{"formula": "trigonal LiCsGeF6", "sg": "P312", "xc": "PBEsol", "electron effective mass m* [m_e]": 0.67}
{"formula": "tetragonal CdCaK2Sb2", "sg": "P-4m2", "xc": "AM05", "electron effective mass m* [m_e]": 0.12}
{"formula": "monoclinic RbCsGe2F6", "sg": "Pm", "xc": "PBEsol", "remark": "doubtful", "electron effective mass m* [m_e]": 2.39}
{"formula": "triclinic Rb2Sb2STeSe2", "sg": "P1", "xc": "r2SCAN+D3(BJ)", "electron effective mass m* [m_e]": 0.50}
{"formula": "monoclinic PbCa2Cl6", "sg": "C2/m", "xc": "rVV10", "electron effective mass m* [m_e]": 0.83}
{"formula": "Li3VTe4", "sg": "P-43m", "xc": "LMBJ", "electron effective mass m* [m_e]": 2.46}
{"formula": "orthorhombic Zn2LiNaRb2Se4", "sg": "C222", "xc": "optB88-vdW", "electron effective mass m* [m_e]": 0.18}
{"formula": "rhombohedral Li2NaP", "sg": "R3m", "xc": "LDA", "electron effective mass m* [m_e]": 0.17}
{"formula": "tetragonal BiCr2AgCl8", "sg": "I422", "xc": "r2SCAN+rVV10", "remark": "not the ground state", "electron effective mass m* [m_e]": 1.46}
{"formula": "tetragonal AuPO4", "sg": "I-4", "xc": "mBJ", "electron effective mass m* [m_e]": 3.11}
{"formula": "MgLa2HfO6", "sg": "R-3", "xc": "PBEsol", "remark": "doubtful: two programs disagree under PBEsol", "electron effective mass m* [m_e]": 2.19}
{"formula": "rhombohedral SrBaSe2O8", "sg": "R-3", "xc": "r2SCAN+D3(BJ)", "electron effective mass m* [m_e]": 0.55}
{"formula": "hexagonal CsBrCl2", "sg": "P63/mmc", "xc": "LDA", "electron effective mass m* [m_e]": 1.70}
{"formula": "orthorhombic Hf2PbCaO6", "sg": "Imm2", "xc": "BLYP", "electron effective mass m* [m_e]": 0.54}
{"formula": "monoclinic TiRb2Br4I2", "sg": "C2/m", "xc": "r2SCAN", "remark": "doubtful", "electron effective mass m* [m_e]": 2.06}
{"formula": "triclinic In3ZnPTe2Se2", "sg": "P1", "xc": "r2SCAN+rVV10+SOC", "electron effective mass m* [m_e]": 0.12}
{"formula": "Mg3InGaO6", "sg": "R3m", "xc": "SOGGA", "electron effective mass m* [m_e]": 0.28}
{"formula": "Li2LaScTe4", "sg": "P2/m", "xc": "AM05", "remark": "doubtful", "electron effective mass m* [m_e]": 0.42}
{"formula": "Rb2AgInI4", "sg": "P2/m", "xc": "SCAN", "electron effective mass m* [m_e]": 0.47}
{"formula": "Rb2ZrCl2Br4", "sg": "C2/m", "xc": "PBEsol", "remark": "doubtful", "electron effective mass m* [m_e]": 1.80}
{"formula": "SrZnGa2O5", "sg": "C2", "xc": "PBEsol", "electron effective mass m* [m_e]": 0.24}
{"formula": "orthorhombic Al2BaTe4", "sg": "Cccm", "xc": "r2SCAN", "electron effective mass m* [m_e]": 0.34}
{"formula": "trigonal SnTlAgF6", "sg": "P312", "xc": "PBEsol", "electron effective mass m* [m_e]": 0.65}
{"formula": "Ga2AlBAs4", "sg": "P-42m", "xc": "SCAN+rVV10", "electron effective mass m* [m_e]": 0.22}